First-principles data

| formula | space group | functional | remark | highest Γ-point phonon frequency [cm^-1] |
|---|---|---|---|---|
| ZrBrCl | P21/m | PET-OMat-S+D3(BJ) (machine-learned potential) | without LO-TO splitting | 320 |
| RhNbTaTi | P4mm, no. 99 | PET-OMat-S (machine-learned potential) | without LO-TO splitting | 269 |
| Y3AuAl3Si2 | P-62m | SevenNet-l3i5 (machine-learned potential) | without LO-TO splitting | 258 |
| Mo₃Nb₂ | R3̄m, no. 166 | DFT (PBEsol) | without LO-TO splitting | 248 |
| CoSrGe₂O₆ | C2/c, no. 15 | rigid-ion Morse (force field) | without LO-TO splitting | 951 |
| La₄GeSb | P2₁/m, no. 11 | SevenNet-l3i5 (machine-learned potential) | doubtful: it relaxed to a cell whose proportions differ from the given one's by over 8%; without LO-TO splitting | 158 |
| RhCsSe₂ | R3m, no. 160 | MACE-MPA-0 (machine-learned potential) | without LO-TO splitting | 204 |
| Y3AlSe2 | Immm | DFT-LDA | without LO-TO splitting | 309 |
| Co3Ni3Cu | P63/m | DFT (PBEsol) | without LO-TO splitting | 302 |
| Hf2Nb2C3 | C2/m | DFT (PBEsol) | without LO-TO splitting | 686 |
| CuAg₂Co₂ | R3m, no. 160 | EAM (force field) | without LO-TO splitting | 249 |
| Al₃IrTa₂ | P6₃/mmc, no. 194 | DFT (PBEsol) | without LO-TO splitting | 545 |
| InAlBSb3 | Imm2 | DFT (PBEsol) | without LO-TO splitting | 477 |
| Al₂CuIrRu₂ | P4/mmm, no. 123 | BEEF-vdW | without LO-TO splitting | 371 |
| Y2PdAg | P4/mmm | PET-MAD-S 1.6 (machine-learned potential) | without LO-TO splitting | 168 |
| SnHf₄Ge | P4/mcc, no. 124 | DFT (PBEsol) | without LO-TO splitting | 275 |
| RhPoBr | C2/m, no. 12 | PET-MAD-S 1.6+D3(BJ) (machine-learned potential) | without LO-TO splitting | 199 |
| CsK4H5 | C2/m | DFT (PBEsol) | without LO-TO splitting | 752 |
| FePtNi | C2 | DFT (PBEsol) | without LO-TO splitting | 259 |
| TiZrAs₂ | P6₃mc, no. 186 | PET-MAD-S 1.6 (machine-learned potential) | without LO-TO splitting | 274 |
| SnGaAu₄Sb₂ | I4/mmm, no. 139 | PET-MAD-S 1.6 (machine-learned potential) | without LO-TO splitting | 158 |
| Mo₄V | C2/m, no. 12 | MACE-MPA-0 (machine-learned potential) | without LO-TO splitting | 246 |
| ZrYAs | I4/mmm, no. 139 | PET-OMAD-S (machine-learned potential) | without LO-TO splitting | 235 |
| Zn₅SrBa₄ | P4/mmm, no. 123 | DFT (PBEsol) | without LO-TO splitting | 112 |